First-principles data

We ran r2SCAN+rVV10 on orthorhombic Ta$_3$Mo$_5$ (No. 44) and found that its density of states within about 0.2 eV of the Fermi level is 0.470 states/eV per atom.

We ran rigid-ion Morse (force field) on n = 3 Ruddlesden–Popper Sr$_4$Ti$_3$O$_{10}$ and found that its volume is 12.8 Å³ per atom.

When rhombohedral Mg$_2$AgO$_6$Br (No. 146) (fixed Mg$_2$AgO$_6$I cell) is calculated with DFT (PBEsol), the density of states within about 0.2 eV of the Fermi level is 0.873 states/eV per atom.

We ran DFT (PBEsol) on a 2D form of C$_3$NH$_5$Br (remark: without LO-TO splitting) and found that its highest zone-center phonon frequency is 3109 cm⁻¹.

We ran hybrid DFT (HSE06) on trigonal SnGeTe$_3$ (No. 162) (under biaxial strain of -2% in the (0001) plane) and found that its density of states within about 0.2 eV of the Fermi level is 0.271 states/eV per atom.

When rhombohedral lead zirconium oxide (PbZrO$_3$) (No. 148) is calculated with DFT-LDA, the calculated band gap is 2.86 eV.

We ran hybrid DFT (HSE06) on trigonal AgLi$_2$LaBi$_2$ (No. 164) (fixed NaLi$_2$LaBi$_2$ cell) and found that its calculated smallest direct gap is 0.886 eV.

When triclinic C$_{10}$H$_6$Br$_2$AgCl$_4$N$_2$ (No. 2) (at a pressure of 1 GPa) is calculated with r2SCAN+D3(BJ)-ATM+SOC, the calculated band gap is 0.00 eV.

We ran MACE-MPA-0+D3(BJ) (machine-learned potential) on orthorhombic Ba$_3$SiO (No. 74) and found that its lowest optical phonon at the zone centre (negative if imaginary) is -30.89 cm⁻¹.

When tetragonal Sr$_2$CuFeO$_3$Se (No. 129) is calculated with DFT (PBEsol), the net magnetic moment is 0.54 μB per atom.

When tetragonal Na$_2$TlNbO$_4$ (No. 121) is calculated with MACE-MPA-0+D3(BJ) (machine-learned potential), the elastic constant C11 is 82.42 GPa, the elastic constant C12 is 30.47 GPa, the elastic constant C13 is 32.67 GPa, the elastic constant C33 is 34.62 GPa and the elastic constant C44 is -18.37 GPa.

We ran revTPSS on hexagonal ordered Hf$_{0.5}$Zr$_{0.5}$N (No. 187) (P$\bar{6}$m2 before relaxation) (remark: doubtful) and found that its mean Fermi velocity is 4.781 10⁵ m/s.

We ran MN12-SX on Pb2Zr3O8 (C2/m) (+1.5% biaxial strain in the (010) plane) and found that its calculated smallest direct gap is 4.789 eV.

When monoclinic Ba$_2$InSbP (No. 11) (at a pressure of 1 GPa) is calculated with v2-sregTM, the density of states within about 0.2 eV of the Fermi level is 0.472 states/eV per atom.

When rhombohedral CsNaInBi (No. 160) is calculated with PET-OMAD-S (machine-learned potential), the volume is 40.5 Å³ per atom.

When Co5PtAl6 (Cmmm) is calculated with PET-OMat-S (machine-learned potential) (remark: without LO-TO splitting), the highest zone-center phonon frequency is 387 cm⁻¹.

We ran N12 on Zr4Mo3 (I4/mmm) and found that its density of states within about 0.2 eV of the Fermi level is 1.390 states/eV per atom.

When cubic Sr$_3$CdO$_4$ (No. 221) is calculated with r2SCAN+SOC, the volume is 16.2 Å³ per atom.

When tetragonal Re$_3$Pt$_{12}$Cu (No. 123) is calculated with MN15-L, the density of states within about 0.4 eV of the Fermi level is 1.099 states/eV per atom.

When monoclinic WSn$_2$S$_6$ (No. 12) is calculated with r2SCAN+rVV10, the shortest distance from W to its first shell of neighbours is 2.378 Å and the longest distance from W to its first shell of neighbours is 2.462 Å.

We ran DFT (r2SCAN) on monoclinic InPd$_4$BiSb$_2$ (No. 9) and found that its density of states within about 0.4 eV of the Fermi level is 0.432 states/eV per atom and its energy relative to the Imm2 order is -11.30 meV/atom.

We ran PBEsol+DMFT on Pd3Pt2Ni3 (R3m) (at 16 GPa) and found that its calculated band gap is 0.00 eV.

When monoclinic La$_2$YIn$_3$Te$_6$ (No. 12) is calculated with SevenNet-0 (machine-learned potential), the formation energy is -1.06 eV per atom.

When BaSr2CaS4 (Cmmm) (-2% biaxial strain in the (001) plane) is calculated with PET-OMat-S (machine-learned potential), the energy relative to the unstrained cell is 7.073 meV/atom and the mean in-plane stress, positive in tension is -2.075 GPa.